FeAlTiO5 in Cmc21; r2SCAN+U; electron density-of-states effective mass 7.6 m_0; electron effective density of states (Nc) at 300 K 5.2e+20 cm⁻³; energy difference from the first conduction band to the next with the same spin 0.00 eV; hole eff. mass 3.8 m_0; mh* (DOS) 5.0 m_0; VB effective density of states at 300 K 2.8e+20 cm⁻³
TiPd6Al5 in Immm; r²SCAN; resistivity–mean free path product along the worst axis 22.6 ×10⁻¹⁶ Ω m²
Sc4As3Se in Cmmm, #65; r²SCAN; mean atoms-in-molecules (AIM) basin volume for Sc 11.1 Å3; mean atoms-in-molecules (AIM) basin volume for As 30.0 Å3; mean atoms-in-molecules (AIM) basin volume for Se 29.3 Å3
K2S2O5 in P21/m; r²SCAN; VB1–VB2 splitting 0.03 eV
clinopyroxene CaMgGe2O6; r²SCAN; calculated band gap Eg 4.06 eV
Li2ZnSiSe4 in Pc, #7; r²SCAN; nearest-neighbour bond length d(Si–Se) 2.28 angstrom; nearest-neighbour bond length d(Zn–Se) 2.44 angstrom; nearest-neighbour bond length d(Li–Se) 2.51 angstrom
rubidium cobalt scandium chloride (RbCoScCl6) in C2, #5; r2SCAN+U+rVV10; energy above the convex hull 30 meV/atom; ρ 2.61 g/cm^3
HfFe6Si6 in P6/mmm; r²SCAN; heat of formation -0.37 eV/atom
magnesium nickel boride (MgNiB4) in Cmmm, #65; r²SCAN; magnitude of the Ni quadrupole coupling constant 18.8 MHz; highest NQR transition frequency for Ni 9.58 MHz
manganese iron zinc nitride (MnFeZnN) in R3m, #160; r²SCAN; mean atoms-in-molecules (AIM) charge on Mn 0.90 e; mean atoms-in-molecules (AIM) charge on Fe 0.75 e; mean atoms-in-molecules (AIM) charge on Zn -0.15 e; mean atoms-in-molecules (AIM) charge on N -1.49 e
intermetallic ThMn4Al8 in I4/mmm, #139; r²SCAN; Mn spin moment magnitude (with SOC) 2.93 μB
intermetallic La3Y2Mg in P4/mmm, #123; r²SCAN; interband contribution to ε2 at 3 eV 9.6; interband contribution to ε2 at 5 eV 3.3
La2Y3Ni2 in C2/m; r²SCAN; plasma frequency ωp 2.56 eV; √⟨v_F²⟩ 2.74 ×10⁵ m/s; interconnect figure of merit ρλ 21.9 ×10⁻¹⁶ Ω m²; smallest intraband plasma frequency 2.27 eV; maximum plasma energy ħω_p 2.70 eV; ρ0λ along the best axis 20.1 ×10⁻¹⁶ Ω m²
NaBaBSe3 in C2/m, #12; r2SCAN+rVV10; 5p-projected electron count per Ba site in the occupied bands 6.0; normalized first moment of the occupied Ba 5p projected density of states about the VBM -12.76 eV; 2p-projected electron count per B site in the occupied bands 2.3; 4p-projected electron count per Se site in the occupied bands 4.8; normalized first moment of the occupied Se 4p projected density of states about the VBM -2.11 eV
cesium potassium manganese chloride (Cs3K3MnCl8) in R-3m, #166; r2SCAN+U+rVV10; electron density-of-states effective mass 0.33 m_0; electron effective density of states (Nc) at 300 K 4.7e+18 cm⁻³; energy difference from the first conduction band to the next with the same spin 1.06 eV; separation between Ec↑ and Ec↓ 0.20 eV; hole eff. mass 38 m_0; mh* (DOS) 15 m_0
CaScIO6 in P-31c; r2SCAN shifted to the HSE06 gap; lowest photon energy with direct absorption coefficient α_dir ≥ 1 μm⁻¹ 5.16 eV; calculated absorption onset relative to the band gap 0.41 eV; lowest photon energy with direct absorption coefficient α_dir ≥ 10 μm⁻¹ 5.63 eV; α_dir(589 nm) 0.00 per μm; ideal solar cell efficiency for a 0.5 μm thick absorber with direct absorption only 0.0 %